Calculations on a neutral O interstitial in HfTaNbN3 (space group P3m1) (48-atom cell) with DFT-PBEsol yield a DOS within ~0.4 eV of E_F of 0.276 states/eV per atom.
With r²SCAN+SOC, we obtain for neutral interstitial N in rhombohedral Al3La2Pt (space group R-3m, #166) (24 atoms/cell) a DOS within ~0.4 eV of E_F of 0.504 states/eV per atom.
With HISS, we obtain for a neutral Ni-site vacancy (6-fold site) in hexagonal BCeNi4 (space group P6/mmm, #191) (36 atoms/cell) a DOS within ~0.4 eV of E_F of 0.521 states/eV per atom.
Calculations on neutral interstitial H in orthorhombic AlIn5 (space group Cmmm, #65) (36 atoms/cell) with HSE12 yield a DOS within ~0.4 eV of E_F of 0.368 states/eV per atom.
With MS-PBEl, we obtain for Ba3NbTi2O9 (space group P-3m1) a DOS within ~0.4 eV of E_F of 0.204 states/eV per atom.
Calculations on Zr3CrO (space group Cmcm) with DFT-PBEsol yield a DOS within ~0.4 eV of E_F of 0.929 states/eV per atom, an arithmetic mean of the Voigt and Reuss shear moduli of 75.80 GPa, a VRH-averaged elastic modulus E of 196.4 GPa, a max. Γ phonon freq. (computed cell) of 427.7 1/cm, a polycrystalline Poisson's ratio ν (Hill average) of 0.296 and a speed of sound (longitudinal, polycrystalline) of 6.057 km/s.
Calculations on a neutral Si-site vacancy in tetragonal GaPt4Si (space group P4/mmm, #123) (24 atoms/cell) with r²SCAN+SOC yield a DOS within ~0.4 eV of E_F of 0.329 states/eV per atom.
With HSE12, we obtain for a Bi substitutional on Sb (10-fold site) in triclinic Ni5Sb2 (space group P-1, #2) (1 out of 8) a DOS within ~0.4 eV of E_F of 0.386 states/eV per atom.
Calculations on Ge substituting for Si in TaCoSi (space group Pnma) (1 in 8) with DFT (r2SCAN) yield a DOS within ~0.4 eV of E_F of 0.402 states/eV per atom.
Calculations on a neutral native O interstitial in tetragonal BaBi4Br2O6 (space group I4/mmm, #139) (26 atoms/cell) with DFT (r2SCAN) yield a DOS within ~0.4 eV of E_F of 0.154 states/eV per atom.
Calculations on a Co substitutional on Ru (14-fold site) in tetragonal Al2NbRhRu2 (space group P4mm, #99) (1 out of 8) with BEEF-vdW yield a DOS within ~0.4 eV of E_F of 0.587 states/eV per atom.
With SG4, we obtain for CsCl-type InRh a DOS within ~0.4 eV of E_F of 0.504 states/eV per atom.
Calculations on SrLaCu2Sb2 (space group P-3m1) with r²SCAN+SOC yield a DOS within ~0.4 eV of E_F of 0.351 states/eV per atom.
Calculations on tetragonal Ba2S (space group P4/nmm, #129) with hybrid DFT (HSE06) yield a DOS within ~0.4 eV of E_F of 0.629 states/eV per atom.
With DFT (r2SCAN), we obtain for a neutral W-site vacancy (site 3 of 3) in orthorhombic MoRu12W3 (space group Pmm2, #25) (32 atoms/cell) a DOS within ~0.4 eV of E_F of 0.958 states/eV per atom.
With hybrid DFT (HSE06), we obtain for Au6Ag15Zn10Ni2 (space group C2/m) (middle pair) a DOS within ~0.4 eV of E_F of 0.258 states/eV per atom.
Calculations on tetragonal Hf4NbZn5 (space group P4/mmm, #123) with r²SCAN+SOC yield a DOS within ~0.4 eV of E_F of 0.481 states/eV per atom.
Calculations on rhombohedral Ag2Al7Y3 (space group R-3m, #166) with DFT-PBEsol yield a DOS within ~0.4 eV of E_F of 0.374 states/eV per atom, an arithmetic mean of the Voigt and Reuss shear moduli of 60.97 GPa, a VRH-averaged elastic modulus E of 149.8 GPa, a c11 of 170.2 GPa, a c12 of 44.38 GPa and a c13 of 54.57 GPa.
With DFT-PBEsol, we obtain for tetragonal PtRh4 (space group I4/m, #87) a DOS within ~0.4 eV of E_F of 1.451 states/eV per atom.
With DFT (r2SCAN), we obtain for a neutral Sc-site vacancy (8-fold site) in hexagonal Ir3Sc5 (space group P63/mcm, #193) (32 atoms/cell) a DOS within ~0.4 eV of E_F of 0.677 states/eV per atom.
With DFT-PBEsol, we obtain for Mn substituting for Fe (next to 4 B, 5 Co, 3 Fe and 3 Ni) in Fe3Co4NiB4 (space group Cm) (1 in 9) a DOS within ~0.4 eV of E_F of 0.886 states/eV per atom, a spin polarization near E_F of -37.39 %, a total magnetic moment per cell of 29.55 μ_B and a largest single-site spin moment (m_max) of 2.214 μ_B.
With DFT-PBEsol, we obtain for a Nb substitutional on Si in tetragonal Hf3Si2 (space group P4/mbm, #127) (1 out of 12) a DOS within ~0.4 eV of E_F of 0.650 states/eV per atom.
Calculations on a Pb substitutional on Pt (next to 4 Mn, 6 Ni and 2 Pt) in orthorhombic FeMnNi4Pt2 (space group Pmm2, #25) (1 out of 8) with DFT (r2SCAN) yield a DOS within ~0.4 eV of E_F of 0.484 states/eV per atom, a spin polarization near E_F of -37.74 % and a largest single-site spin moment (m_max) of 3.924 μ_B.
With DFT-PBEsol, we obtain for a P substitutional on N (next to 6 Ti) in rhombohedral CN4NbTi4 (space group R-3m, #166) (doped with 8.33% phosphorus) a DOS within ~0.4 eV of E_F of 0.393 states/eV per atom.
With DFT (LDA), we obtain for orthorhombic S3Sc4 (space group Cmmm, #65) a DOS within ~0.4 eV of E_F of 0.571 states/eV per atom.
With DFT (r2SCAN), we obtain for a Zr substitutional on La in rhombohedral BiLaSbY (space group R3m, #160) (doped with 25% zirconium) a DOS within ~0.4 eV of E_F of 0.264 states/eV per atom.
With hybrid DFT (HSE06), we obtain for an Al substitutional on Ge (6-fold site) in monoclinic Ge2Hf (space group C2/c, #15) (1 out of 20) a DOS within ~0.4 eV of E_F of 0.207 states/eV per atom.
Calculations on a Ni substitutional on Rh in trigonal Mg6PtRh2 (space group P-3m1, #164) (1 out of 8) with DFT (r2SCAN) yield a DOS within ~0.4 eV of E_F of 0.330 states/eV per atom.
With HSE06+D3(BJ), we obtain for Bi substituting for Ta (next to 4 S and 2 Se) in Ta3MoS6Se2 (space group Imm2) (1 in 6) (remark: doubtful: the cells may differ in a second way, such as a distortion that only some of them made, so their differences needn't come from the stated change) a DOS within ~0.4 eV of E_F of 0.317 states/eV per atom.
With DFT (LDA), we obtain for TiPSe4 (space group P2/m) a DOS within ~0.4 eV of E_F of 0.395 states/eV per atom.
Calculations on a Se substitutional on N in hexagonal InNZr2 (space group P63/mmc, #194) (1 out of 8) with r²SCAN+D3(BJ) yield a DOS within ~0.4 eV of E_F of 0.401 states/eV per atom.
Calculations on cubic Cu3Ti5 (space group Im-3m, #229) with DFT-PBEsol (remark: doubtful: the average over energy may be far from the value at the Fermi level itself, and can even change the other way) yield a DOS within ~0.4 eV of E_F of 1.507 states/eV per atom.